r2SCAN meta-GGA predicts that Pt2As (C2/m) has an average net Bader charge per Pt atom of -0.24 e and an average net Bader charge per As atom of 0.48 e.

r2SCAN meta-GGA gives Y2CoPdAl4 (Amm2) a number of electrons in occupied 3p states per Al atom of 2.3 and a band center ε_3p − E_F of occupied Al states of -2.75 eV.